First-principles data

triclinic NiVO₃ (P1̄, #2) was studied in r2SCAN+rVV10, where its volume equals 9.6 Å³ per atom.
cubic TaZn₃ (Pm3̄m, #221) was studied in DFT (r2SCAN), where its density equals 10.67 g/cm³, its energy above competing phases equals 14 meV/atom, its cohesive energy equals 3.20 eV/atom and its states at Fermi level equals 0.29 per eV per atom.
Within r2SCAN+rVV10, orthorhombic RbKPdO₂ (Imm2, #44) is found to have a density of 5.23 g/cm³, an energy above competing phases of 8 meV/atom and a cohesive energy of 3.57 eV/atom.
tetragonal Ba₂CaCu₂HgO₆ (P4/mmm, #123) was studied in DFT (r2SCAN), where its density equals 6.41 g/cm³, its energy above competing phases equals -1 meV/atom and its cohesive energy equals 4.51 eV/atom.
K3Ag3As2 (R-3m) was studied in r2SCAN+rVV10, where its density equals 4.56 g/cm³, its energy above competing phases equals -31 meV/atom and its cohesive energy equals 2.72 eV/atom.
Within r2SCAN+rVV10, TiFeAs (P4/nmm) is found to have a net moment of 0.00 μB per atom.
Within DFT (r2SCAN), monoclinic TlBa₂TaO₆ (C2/m, #12) is found to have a volume of 14.9 Å³ per atom.
Within DFT (r2SCAN), cubic TiCoH₆ (F4̄3m, #216) is found to have a volume of 6.5 Å³ per atom.